{"compound": "α-quartz SiO2(10-10) with 7.6 vicinal silanols per nm²", "system": "Cl atom (in Cl3Hf; bonded to Hf; accepting an H bond from O; one of 3 alike) of the adsorbed product of the step O-H* + HfCl4 → O-HfCl3* + HCl, surface coverage 0.76 nm⁻²", "method": "PBEsol ΔSCF on r2SCAN+rVV10 geometries", "remark": "not checked against measurements; the product may have lower forms", "Cl 2p3/2 binding energy shift relative to Cl bonded to Hf in gas-phase HfCl4 [eV]": -1.62}